DFT results

monoclinic HfO2 (P21/c), Ti on Hf's site next to Zr on Hf's site, charge -2, spin 1, about C1 symmetry, nucleus: O with 3 Hf at 2.10 to 2.19 Å and 1 Ti at 2.25 Å, 2.25 Å from the atom with the most spin | DD-PBE0 on HSE06 geometries | isotropic ¹⁷O HFCC: 1.88 MHz | uniaxial hyperfine constant b of the oxygen-17 nucleus (A∥ = a + 2b): -0.92 MHz | N↑ − N↓ in the atom's Voronoi cell: 0.039 electrons
theta-Al2O3, nearest-neighbor Ga_Al–H_i pair, charge 0, spin 1/2, on the Al site with 4 O at a mean 1.77 Å, about C1 symmetry, nucleus: O with 3 Al at 1.77 to 1.88 Å, 2.22 Å from the atom with the most spin | PBEsol on HSE06 geometries (remark: this charge is never the stable one) | isotropic ¹⁷O HFCC: -38.0 MHz | uniaxial hyperfine constant b of the oxygen-17 nucleus (A∥ = a + 2b): -6.95 MHz | ¹⁷O quadrupole coupling constant: 2.74 MHz | N↑ − N↓ in the atom's Voronoi cell: 0.042 electrons
HfZrO4 (Pc), Ta on Hf's site, polar orthorhombic phase, Hf and Zr in alternate (001) planes, charge 0, spin 1/2, about C1 symmetry, nucleus: O with 1 Ta at 2.12 Å, 2 Zr at 2.15 to 2.25 Å and 1 Hf at 2.25 Å, 2.12 Å from the atom with the most spin | PBEsol on HSE06 geometries | isotropic ¹⁷O HFCC: 1.50 MHz | uniaxial hyperfine constant b of the oxygen-17 nucleus (A∥ = a + 2b): -3.19 MHz | ¹⁷O quadrupole coupling constant: 0.93 MHz | N↑ − N↓ in the atom's Voronoi cell: 0.039 electrons